First-principles data

HSE06@PBE predicts that the (110) face of chalcopyrite CdSiAs2 (film thickness 6.3 Å) has an electron affinity χ of 4.47 eV. Measurements on CdSiAs2 (chalcopyrite, I-42d) find an electron affinity of 3.85 eV.
PBE0@PBE gives a neutral Te-site vacancy in Pb3Se2Te (Immm, no. 71) (30-atom supercell) (remark: doubtful) a computed max. energy gap near EF of 1.117 eV.
DFT-PBEsol predicts that Sc on the Sr site (site 1 of 2) in ordered Ba0.25Sr0.75F2 (C2/m, no. 12) (doped with 16.7% scandium) has a total magnetization of the cell of 0.926 μB and a largest local spin magnetic moment μ_spin of 0.593 μB.
DFT-PBEsol gives a neutral O-site vacancy (site 2 of 4) in ordered Mg0.25Zn0.75O (P3m1, no. 156) (32-atom host supercell, chemical potentials taken from the elemental phases) a defect formation enthalpy ΔHf of 4.38 eV.
DFT-PBEsol predicts that CsRb5O6 (Imm2, no. 44) has a heat of formation of -1.09 eV atom⁻¹.
DFT-PBEsol gives NiCu3 (C2/m, no. 12) a shortest interatomic distance of 2.484 Å.
MACE-MPA-0 (machine-learned potential) gives Bi4PO4Cl (C2/m, no. 12) a heat of formation of -1.02 eV atom⁻¹.
DFT-PBEsol predicts that W3Ti2SiC6 (P-62m, no. 189) has a heat of formation of -0.12 eV atom⁻¹.